Simulation summary

A (110)-oriented surface of AlCu (P4/mmm, #123) (6.0 Å thick layer) was studied in GGA-PBEsol, where its density of electronic states g(E) within roughly 0.2 eV on either side of the Fermi level equals 0.348 states/eV per atom. TaSiC2 (P6_3mc, #186) was studied in GGA-PBEsol, where its density of electronic states g(E) within roughly 0.2 eV on either side of the Fermi level equals 0.344 states/eV per atom, its polycrystalline shear modulus in the Voigt-Reuss-Hill approximation equals 101.0 GPa, its aggregate Young's modulus Y (VRH) equals 260.7 GPa, its elastic tensor component C11 equals 393.0 GPa, its elastic tensor component C12 equals 122.2 GPa and its elastic tensor component C13 equals 124.3 GPa. A (010)-oriented surface of Fe2Co2PtNi (Amm2, #38) (5.5 Å thick layer) was studied in GGA-PBEsol, where its density of electronic states g(E) within roughly 0.2 eV on either side of the Fermi level equals 1.159 states/eV per atom, its electron spin polarization in an energy window around EF equals -65.50 % and its largest atomic spin magnetic moment equals 2.977 μ_B. An ultrathin sheet of Nb3MoS8 (R3m, #160) (1L) was studied in GGA-PBEsol, where its density of electronic states g(E) within roughly 0.2 eV on either side of the Fermi level equals 0.656 states/eV per atom.